Computed values

According to r²SCAN on r²SCAN+rVV10 geometries, the reaction Si-H + H2 → Si-H + H2 of one molecule with one Si-H bond in non-crystalline SiCN hydrogenated to 39 at.% H (cell formula Si36N22C28H54) (lowest found in a search over such bonds) (remark: the same calculation in r2SCAN+rVV10 missed its lab check on reaction energies; the glass is a bond-switching model; an exchange, so it measures only a rearrangement of the glass) has a reaction energy ΔE (from the isolated molecule and bare glass, byproduct released as gas, negative if favorable) of -0.39 eV.
At the DFT-PBEsol level, HfO2 in the tetragonal P42/nmc phase with 9.38% anion-site N substitution and compensating vacancies on 4.69% of the O sites (stress-free, Hf32O55N6 cell) (remark: the same calculation in r2SCAN+rVV10 missed its lab check; the tetragonal cell is distorted, and is tetragonal only on average; the cell is held, and may deform if free; functionals disagree widely; the atoms moved further after the cell was relaxed, which leaves some stress) shows a mean strain-clamped static permittivity, electronic plus ionic of 51.1, a smallest principal component of the clamped static dielectric tensor of 22.8, an intermediate principal static κ at fixed strain of 40.6 and a highest principal static k value at fixed strain of 89.8.
According to ωB97X-D3(BJ), the gas-phase protolysis Mo(N(CH3)2)4 + HCl → Mo(N(CH3)2)3Cl + HN(CH3)2 has an entropy change from separated reactants to the transition state on the singlet potential energy surface at 298 K and 1 bar of -102.2 J/(mol K) and a zero-point vibrational energy contribution to the enthalpy of activation from separated reactants along the singlet path of 1.4 kJ/mol.
At the binary-encounter-Bethe (BEB) theory on Hartree-Fock orbitals with an ωB97M-V threshold level, gaseous Sb(SiMe3)3 (name: tris(trimethylsilyl)antimony) (remark: not checked against measurements) shows an electron-impact TICS at 50 eV of 39.6 Å², an electron-impact TICS at 70 eV of 40.9 Å², an electron-impact TICS at 100 eV of 38.8 Å², an electron-impact TICS at 200 eV of 29.7 Å², an electron-impact TICS at 500 eV of 16.9 Å² and an electron-impact TICS at 1000 eV of 10.1 Å².
According to r²SCAN+rVV10, the etch step (*O)SiF3 + CHF3(g) → *OCHF2 + SiF4(g) (CHF3 breaking the last Si-O back bond; once the site has reacted with 1 HF) on OH-terminated α-quartz SiO2(0001) (geminal silanols, 9.7 OH/nm²) (1.44 nm² cell) has a shift in the out-of-plane dipole per cell relative to the pre-step surface (positive toward vacuum, after reaction and loss of any volatile product) of 0.12 e Å.
At the transition-state theory on HSE06-D3(BJ)//r²SCAN+rVV10 level, the reaction GeH4(g) → GeH3* + H* (dissociative adsorption) at the two atoms of one dimer (bare Si and bare Si) on clean Si0.5Ge0.5(001)-2×1 (2.46 nm² cell) (remark: r2SCAN+rVV10 missed its lab check on barriers; one random arrangement of the alloy) shows a log10 of the rate coefficient in s⁻¹ for crossing the barrier out of the adsorbed state at 800 °C of 10.6 and a log10 of the rate coefficient in s⁻¹ for crossing the barrier out of the adsorbed state at 1000 °C of 10.8.
According to PBEsol on r²SCAN geometries, an Na atom inserted into amorphous ZrO2 (Fermi level at mid-gap) (remark: not checked against measurements; a learned potential made the glass) has an energetically favoured charge state of 1 e.
At the RPBE-D3//r²SCAN+rVV10 level, O3/h-BN (freestanding monolayer) (coverage 0.74 per nm², intact) (remark: not checked against measurements) shows an E_slab+ads − E_slab − E_ads,free of -0.16 eV.
At the DFT-r2SCAN level, tetragonal (P42/nmc) HfO2 with Gd on 6.25% of the cation sites and compensating vacancies on 1.56% of the O sites (clamped to the polar phase's (001) plane at -1% biaxial strain, in its own lowest orientation, one quasi-random Hf30Gd2O63 cell) (remark: not checked against measurements; the tetragonal cell is distorted, and is tetragonal only on average) shows a direction-averaged optical permittivity of 4.66.
At the scalar-relativistic r²SCAN level, a pair of neutral He and Te atoms in vacuum (lowest electronic state found, classical scattering by the repulsive part of the potential, He striking Te at rest, by laboratory energy) (remark: not checked against measurements) shows a nuclear contribution to the stopping cross section at 103 eV of 11.1 eV Å², a nuclear contribution to the stopping cross section at 309 eV of 16.8 eV Å², a nuclear contribution to the stopping cross section at 1031 eV of 22.4 eV Å² and a nuclear contribution to the stopping cross section at 3094 eV of 25.1 eV Å².
At the DFT-HSE06 level, a vacancy of Hf in HfSiO4 (space group I41/amd) (charge -3, spin 1/2, about Cs symmetry, nucleus: Si with 4 O at 1.58 to 1.66 Å, 3.24 Å from the atom with the most spin) (remark: this charge is never the stable one; the isotropic part lacks core polarization) shows a ²⁹Si isotropic hyperfine coupling constant of 0.73 MHz and a ²⁹Si anisotropic hyperfine parameter b (with A∥ = a + 2b) of -0.35 MHz.
At the DFT-r2SCAN level, Ta at the coincidence interface of Mo(110) with β-Si3N4(0001) (most stable site, one solute atom per 1.05 nm², matched at 15:2 surface cells, rotated by 19.5°, Si3N4 strained by 3.6% and 1.5%) (remark: an idealized interface, with no sites tried inside the Si3N4) shows a nearest N neighbour distance from the Ta solute of 2.12 Å, a nearest Si neighbour distance from the Ta solute of 2.62 Å, a nearest Mo neighbour distance from the Ta solute of 2.72 Å, a Bader charge of solute Ta of 1.27 e, a μ_Hirshfeld(Ta solute) of 0.00 μ_B and an atomic volume of the Ta solute (Voronoi) of 14.2 Å3.